Simulation summary

| Formula | System | Theory | Remark | Arrhenius activation energy E$_a$ with the adsorbed state as initial state, T = 250 °C [eV] | lg(k/s⁻¹) for the reaction starting from the adsorbed state, 250 °C | Common logarithm of the rate coefficient for the reverse process (per second) at 250 °C | log10 of the reactive sticking coefficient at 250 °C |
|---|---|---|---|---|---|---|---|
| clean Ru(0001) | reaction Ru(EtCp)(dmpd) → C14H19Ru* + H* (by C-H scission; Ru(EtCp)(dmpd) = (2,4-dimethylpentadienyl)(ethylcyclopentadienyl)ruthenium) at a full inhibitor layer of acetylacetone (enol) (bound by Hacac → C5H7O2* + ½ H2; 2.5 per nm²), lateral cell area 1.57 nm², under 10 Pa of gas | transition-state theory on rev-vdW-DF2//r²SCAN+rVV10 | not checked against measurements; the inhibitors move aside, over an unknown barrier; with estimated vibrations | 1.42 | 0.3 | 9.7 | -11.4 |